{"formula": "a-Al–Mg–Y–O–N (23 at.% Al, 13.1 at.% Mg, 9 at.% Y, 42.2 at.% O and 12.6 at.% N)", "xc": "r2SCAN+rVV10", "remark": "a learned potential made the glass", "average Born effective charge of Al [e]": 2.52, "average Born effective charge of Mg [e]": 2.00, "average Born effective charge of N [e]": -2.33, "average Born effective charge of O [e]": -2.06, "average Born effective charge of Y [e]": 3.53}
{"formula": "amorphous Hf50W27La23 oxide", "xc": "r2SCAN+rVV10", "remark": "a learned potential made the glass", "average Born effective charge of Hf [e]": 5.00, "average Born effective charge of La [e]": 4.43, "average Born effective charge of O [e]": -2.33, "average Born effective charge of W [e]": 5.62}
{"formula": "a-Si–B–Ge–O (17.8 at.% Si, 13.9 at.% B, 3.9 at.% Ge and 64.3 at.% O)", "xc": "r2SCAN+rVV10", "remark": "a learned potential made the glass; the cells have voids", "average Born effective charge of B [e]": 2.25, "average Born effective charge of Ge [e]": 3.14, "average Born effective charge of O [e]": -1.59, "average Born effective charge of Si [e]": 3.28}
{"formula": "a-Zr–Ti–Bi–O (17.2 at.% Zr, 11.3 at.% Ti, 5.8 at.% Bi and 65.7 at.% O)", "xc": "r2SCAN+rVV10", "remark": "a learned potential made the glass", "average Born effective charge of Bi [e]": 4.45, "average Born effective charge of O [e]": -2.64, "average Born effective charge of Ti [e]": 4.94, "average Born effective charge of Zr [e]": 5.32}
{"formula": "a-SiN:H (46 at.% Si, 33 at.% N and 21 at.% H, ρ = 2.543 g/cm³)", "xc": "r2SCAN+rVV10", "remark": "a learned potential made the glass", "average Born effective charge of H [e]": -0.50, "average Born effective charge of N [e]": -2.79, "average Born effective charge of Si [e]": 2.23}
{"formula": "a-Si–B–O–N (34.8 at.% Si, 7.6 at.% B, 10.4 at.% O and 47.2 at.% N)", "xc": "r2SCAN+rVV10", "remark": "a learned potential made the glass", "average Born effective charge of B [e]": 2.11, "average Born effective charge of N [e]": -2.35, "average Born effective charge of O [e]": -1.99, "average Born effective charge of Si [e]": 3.31}
{"formula": "a-Zn–Ga–O (22.7 at.% Zn, 21.8 at.% Ga and 55.5 at.% O)", "xc": "r2SCAN+rVV10", "remark": "a learned potential made the glass", "average Born effective charge of Ga [e]": 2.87, "average Born effective charge of O [e]": -1.99, "average Born effective charge of Zn [e]": 2.11}
{"formula": "amorphous In88Zn12 oxide", "xc": "r2SCAN+rVV10", "remark": "a learned potential made the glass", "average Born effective charge of In [e]": 3.25, "average Born effective charge of O [e]": -2.17, "average Born effective charge of Zn [e]": 2.16}
{"formula": "a-GeTeSe (atomic ratio Ge:Te:Se = 16:22:62)", "xc": "r2SCAN+rVV10", "remark": "a learned potential made the glass", "average Born effective charge of Ge [e]": 2.45, "average Born effective charge of Se [e]": -0.88, "average Born effective charge of Te [e]": 0.70}
{"formula": "a-Hf–Si–O–N (26.9 at.% Hf, 11.5 at.% Si, 30.8 at.% O and 30.8 at.% N)", "xc": "r2SCAN+rVV10", "remark": "a learned potential made the glass", "average Born effective charge of Hf [e]": 4.78, "average Born effective charge of N [e]": -2.96, "average Born effective charge of O [e]": -2.48, "average Born effective charge of Si [e]": 3.40}
{"formula": "a-Si–Al–Mg–B–O–N (14.6 at.% Si, 12.4 at.% Al, 10.2 at.% Mg, 7.1 at.% B, 29.5 at.% O and 26.2 at.% N)", "xc": "r2SCAN+rVV10", "remark": "a learned potential made the glass", "average Born effective charge of Al [e]": 2.71, "average Born effective charge of B [e]": 2.03, "average Born effective charge of Mg [e]": 2.06, "average Born effective charge of N [e]": -2.22, "average Born effective charge of O [e]": -1.92, "average Born effective charge of Si [e]": 3.12}
{"formula": "amorphous In71Ga16Zn13 oxide", "xc": "r2SCAN+rVV10", "remark": "a learned potential made the glass", "average Born effective charge of Ga [e]": 2.99, "average Born effective charge of In [e]": 3.26, "average Born effective charge of O [e]": -2.15, "average Born effective charge of Zn [e]": 2.19}
{"formula": "a-Sn–In–Zn–O (16.9 at.% Sn, 15.8 at.% In, 4.9 at.% Zn and 62.4 at.% O)", "xc": "r2SCAN+rVV10", "remark": "a learned potential made the glass", "average Born effective charge of In [e]": 3.35, "average Born effective charge of O [e]": -2.12, "average Born effective charge of Sn [e]": 4.03, "average Born effective charge of Zn [e]": 2.23}
{"formula": "a-Al–Zr–O (27.3 at.% Al, 10.6 at.% Zr and 62.1 at.% O)", "xc": "r2SCAN+rVV10", "remark": "a learned potential made the glass", "average Born effective charge of Al [e]": 2.87, "average Born effective charge of O [e]": -2.07, "average Born effective charge of Zr [e]": 4.72}
{"formula": "a-Ta–Ti–Hf–O (16.5 at.% Ta, 11 at.% Ti, 3.1 at.% Hf and 69.4 at.% O)", "xc": "r2SCAN+rVV10", "remark": "a learned potential made the glass", "average Born effective charge of Hf [e]": 5.41, "average Born effective charge of O [e]": -2.56, "average Born effective charge of Ta [e]": 6.36, "average Born effective charge of Ti [e]": 5.11}
{"formula": "a-Zr–Al–O (23.3 at.% Zr, 12 at.% Al and 64.7 at.% O)", "xc": "r2SCAN+rVV10", "remark": "a learned potential made the glass", "average Born effective charge of Al [e]": 3.02, "average Born effective charge of O [e]": -2.37, "average Born effective charge of Zr [e]": 5.00}
{"formula": "amorphous Ta60Zr32Si8 oxide", "xc": "r2SCAN+rVV10", "remark": "a learned potential made the glass", "average Born effective charge of O [e]": -2.45, "average Born effective charge of Si [e]": 3.80, "average Born effective charge of Ta [e]": 6.01, "average Born effective charge of Zr [e]": 5.34}
{"formula": "amorphous Al73Nb27 oxide", "xc": "r2SCAN+rVV10", "remark": "a learned potential made the glass", "average Born effective charge of Al [e]": 3.00, "average Born effective charge of Nb [e]": 5.20, "average Born effective charge of O [e]": -2.04}
{"formula": "a-Sn–Zn–W–O (25.9 at.% Sn, 4.4 at.% Zn, 3.4 at.% W and 66.3 at.% O)", "xc": "r2SCAN+rVV10", "remark": "a learned potential made the glass", "average Born effective charge of O [e]": -2.05, "average Born effective charge of Sn [e]": 4.17, "average Born effective charge of W [e]": 5.33, "average Born effective charge of Zn [e]": 2.33}
{"formula": "an amorphous solid of 12.2% Sc2O3, 22.0% Al2O3, 65.8% SiO2 by moles", "xc": "r2SCAN+rVV10", "remark": "a learned potential made the glass", "average Born effective charge of Al [e]": 2.78, "average Born effective charge of O [e]": -1.79, "average Born effective charge of Sc [e]": 3.36, "average Born effective charge of Si [e]": 3.23}
{"formula": "a-Bi–Ga–Te–O (17.9 at.% Bi, 15.6 at.% Ga, 5.4 at.% Te and 61.1 at.% O)", "xc": "r2SCAN+rVV10", "remark": "a learned potential made the glass", "average Born effective charge of Bi [e]": 3.94, "average Born effective charge of Ga [e]": 3.00, "average Born effective charge of O [e]": -2.25, "average Born effective charge of Te [e]": 3.71}
{"formula": "a-GeSiSeS (atomic ratio Ge:Si:Se:S = 23:29:24:24)", "xc": "r2SCAN+rVV10", "remark": "a learned potential made the glass", "average Born effective charge of Ge [e]": 0.97, "average Born effective charge of S [e]": -1.66, "average Born effective charge of Se [e]": -1.42, "average Born effective charge of Si [e]": 1.79}
{"formula": "a-B–Ca–Al–O (24.2 at.% B, 16.5 at.% Ca, 2.6 at.% Al and 56.7 at.% O)", "xc": "r2SCAN+rVV10", "remark": "a learned potential made the glass", "average Born effective charge of Al [e]": 2.78, "average Born effective charge of B [e]": 2.13, "average Born effective charge of Ca [e]": 2.38, "average Born effective charge of O [e]": -1.73}
{"formula": "a-Al–Sn–In–Ga–O (13.2 at.% Al, 11.7 at.% Sn, 7.5 at.% In, 5.3 at.% Ga and 62.3 at.% O)", "xc": "r2SCAN+rVV10", "remark": "a learned potential made the glass", "average Born effective charge of Al [e]": 2.86, "average Born effective charge of Ga [e]": 3.00, "average Born effective charge of In [e]": 3.23, "average Born effective charge of O [e]": -1.99, "average Born effective charge of Sn [e]": 3.95}
{"formula": "a-GeSbSe (atomic ratio Ge:Sb:Se = 31:7:62)", "xc": "r2SCAN+rVV10", "remark": "a learned potential made the glass", "average Born effective charge of Ge [e]": 2.30, "average Born effective charge of Sb [e]": 2.69, "average Born effective charge of Se [e]": -1.46}
{"formula": "amorphous Si72Al28 oxynitride with 51% N", "xc": "r2SCAN+rVV10", "remark": "a learned potential made the glass", "average Born effective charge of Al [e]": 2.78, "average Born effective charge of N [e]": -2.26, "average Born effective charge of O [e]": -1.94, "average Born effective charge of Si [e]": 3.24}
{"formula": "amorphous La51Zr42Ge7 oxide", "xc": "r2SCAN+rVV10", "remark": "a learned potential made the glass", "average Born effective charge of Ge [e]": 3.43, "average Born effective charge of La [e]": 4.16, "average Born effective charge of O [e]": -2.53, "average Born effective charge of Zr [e]": 4.86}
{"formula": "a-Al–Si–Zr–O (30.8 at.% Al, 5.4 at.% Si, 2.3 at.% Zr and 61.5 at.% O)", "xc": "r2SCAN+rVV10", "remark": "a learned potential made the glass", "average Born effective charge of Al [e]": 2.80, "average Born effective charge of O [e]": -1.85, "average Born effective charge of Si [e]": 3.20, "average Born effective charge of Zr [e]": 4.39}
{"formula": "a-Sn–In–Al–Ga–O (14.8 at.% Sn, 10.4 at.% In, 9.3 at.% Al, 2.6 at.% Ga and 63 at.% O)", "xc": "r2SCAN+rVV10", "remark": "a learned potential made the glass", "average Born effective charge of Al [e]": 2.91, "average Born effective charge of Ga [e]": 2.99, "average Born effective charge of In [e]": 3.33, "average Born effective charge of O [e]": -2.04, "average Born effective charge of Sn [e]": 4.01}
{"formula": "a-Hf–Ti–O (18 at.% Hf, 15.3 at.% Ti and 66.7 at.% O)", "xc": "r2SCAN+rVV10", "remark": "a learned potential made the glass", "average Born effective charge of Hf [e]": 5.27, "average Born effective charge of O [e]": -2.55, "average Born effective charge of Ti [e]": 4.90}
{"formula": "amorphous Sb47Se53", "xc": "r2SCAN+rVV10", "remark": "a learned potential made the glass", "average Born effective charge of Sb [e]": 2.59, "average Born effective charge of Se [e]": -2.30}
{"formula": "a-Sn–Al–O (27.6 at.% Sn, 6.9 at.% Al and 65.5 at.% O)", "xc": "r2SCAN+rVV10", "remark": "a learned potential made the glass", "average Born effective charge of Al [e]": 3.00, "average Born effective charge of O [e]": -2.04, "average Born effective charge of Sn [e]": 4.11}